coherent epitaxial Co film on Au(110), 2 atomic layers | r²SCAN+rVV10 (remark: two layers have merged into one denser, buckled layer) | electronic work function (EWF) 4.60 eV | shortest distance between the first layer and substrate Au atoms 2.64 Å | net Bader charge per atom of the first layer 0.17 e | unsigned Hirshfeld spin moment per atom in the outermost layer 2.03 Bohr magnetons | top-layer d-band centroid relative to the Fermi energy -1.50 eV
the aqueous equilibrium [Ga(C2H7NO)(H2O)4]³⁺ ⇌ [Ga(C2H7NO)(OH)(H2O)3]²⁺ + H⁺, ligand, in any protonation state: ethanolamine | ωB97M-V/C-PCM//B3LYP-D4 with no outer waters and a literature proton hydration energy (remark: the same calculation in ωB97M-V/SMD missed its lab check) | pK_a at 25 °C -10.3
In-Ga-Zn oxide (amorphous, 1:2:1 metal atomic ratio), O atom (bonded to 1 In, 2 Ga and 1 Zn; 2.80 Å from the defect) at interstitial H (charge -1; as H on metal; nearest metals Ga at 1.6 Å, Zn at 2.1 Å, Ga at 2.7 Å, Ga at 3.1 Å and Ga at 3.2 Å) | r2SCAN (remark: not checked against measurements; a learned potential made the glass; usually not the lowest form at this charge; includes a lasting rearrangement of the glass; without the cell's charged background, about 0.2 eV higher per unit of positive charge; with the core hole its sign may differ) | ΔEB(O 1s, initial state) with respect to the pristine-film O average 0.02 eV | initial-state O 1s core-level shift (CLS) from the same atom's binding energy in the pristine structure -0.13 eV
wurtzite BeO (space group P6_3mc, No. 186), H-for-O substitution, net charge +1 e | PBEsol | distance between H and its 3 nearest Be neighbours 1.77 Å | H–Be stretching force constant for the 3 nearest Be neighbors -0.7 eV/Å² | distance between H and its 4th closest Be neighbour 1.89 Å | spring constant along the line from hydrogen to the 4th closest beryllium atom -1.2 eV/Å²